PBEsol predicts that tetragonal ordered Hf2.5Ti0.5Si2 (space group P4/m) has a formation energy from the elements of -0.86 eV/atom. r²SCAN gives aluminum substituting for zinc (AlZn) (12-fold site) in cubic hafnium zinc nitride Hf3Zn3N (space group Fd-3m) (1 out of 12) a substitution energy E_sub of -0.35 eV. SOGGA gives orthorhombic strontium copper oxide Sr2CuO3 (space group Immm) an average DOS within approximately ±0.4 eV of the Fermi level of 0.130 states/eV per atom. r2SCAN+D3(BJ) gives a sheet of BiSb3Te6 (space group Pm) (2 layers) a nearest-neighbor distance averaged over all atoms of 3.015 angstrom, a geometric thickness (center to center of the outermost atoms) of 17.84 angstrom and an average interlayer spacing of 10.41 angstrom. HSE06 gives platinum substituting for magnesium (PtMg) in rock salt MgSe (space group Fm-3m) (1 out of 16) a calculated largest eigenvalue gap in the neighborhood of the Fermi level of 1.667 eV and a calculated gap between the highest occupied and lowest unoccupied levels of 1.667 eV. Measurements on undoped MgSe (zincblende, F-43m) find a band gap of 4.0 eV. r²SCAN gives monoclinic RuFe3Ca2Si2P2 (space group C2) a calculated band gap Eg of 0.00 eV. PBEsol predicts that nickel substituting for copper (NiCu) in wurtzite-stannite Cu2MgSiSe4 (1 out of 8) has a total spin magnetic moment of the cell of 1 Bohr magnetons and a largest on-site spin moment of 0.647 Bohr magnetons. HSE06 predicts that gallium substituting for silicon (GaSi) in cubic calcium platinum silicide CaPtSi (space group P213) (1 out of 16) (remark: doubtful) has a substitution energy E_sub of 0.41 eV. MACE-MPA-0 (machine-learned potential) gives a neutral hafnium-site vacancy (v_{Hf}) (site 1 of 2) in trigonal vanadium hafnium tantalum carbide VHfTaC3 (space group P3m1) (relative to the pure elements, supercell of 48 atoms) a defect formation enthalpy ΔHf of 5.57 eV. r²SCAN gives a neutral scandium-site vacancy (VSc) (6-fold site) in hexagonal Sc3C2Sb (space group P63/mmc) (relative to the pure elements, supercell of 36 atoms) a defect formation enthalpy ΔHf of 8.75 eV. PBEsol predicts that orthorhombic magnesium mercury zinc telluride Mg2HgZn2Te5 (100) (space group Imm2) (film 6.7 angstroms in thickness) has an EA of 3.58 eV. HISS gives manganese substituting for ruthenium (MnRu) in tetragonal intermetallic RuZnSn4 (space group I4/mcm) (1 out of 4) (remark: doubtful: the k-mesh, or the interpolation on it, may be too coarse) an average DOS within approximately ±0.4 eV of the Fermi level of 0.119 states/eV per atom.